Calculated properties

InSe (0001) (P63/mmc) contacted by TaIr3 (110) by r2SCAN+rVV10 with HSE06 band edges (remark: this method failed a lab check: a barrier's change between two metals on one substrate) => electron injection barrier 0.10 eV, hole injection barrier 1.02 eV
Cu2ZnSnS4 (001)/La3TaO7 (100) heterostructure by r2SCAN+rVV10 with HSE06 band edges => band offset VBM(Cu2ZnSnS4) − VBM(La3TaO7) 1.89 eV, band offset CBM(Cu2ZnSnS4) − CBM(La3TaO7) -1.71 eV
ZrGa on a diamond (100) substrate by r2SCAN with HSE06 band edges (remark: this method failed its lab check) => electron injection barrier 3.95 eV, hole injection barrier 1.35 eV
amorphous Si0.8Ti0.2O2 on monolayer MoTe2 by dielectric-dependent PBE0 (remark: a learned potential made the glass; this method failed its lab check) => computed insulator band gap 7.758 eV
Ti5Si3 on a GaP (100) substrate by r2SCAN with HSE06 band edges (remark: this method failed a lab check: a barrier's change between two contacts on one III–V crystal; this method failed a lab check: a barrier's change between two nitrides or other such compounds on Si or Ge) => electron injection barrier 1.22 eV, hole injection barrier 1.01 eV
Sr on a ZnO (0001) substrate by r2SCAN with HSE06 band edges (remark: this method failed its lab check) => electron injection barrier -1.13 eV, hole injection barrier 3.63 eV
AgScO2 (0001) with a Ta2C (01-11) overlayer by r2SCAN+rVV10 (remark: this method failed a lab check: work of separation) => work of separation 2.56 J/m2
YPb3 on a 3C-SiC (100) substrate by DFT-r2SCAN => interface energy per unit area 1.51 J/m2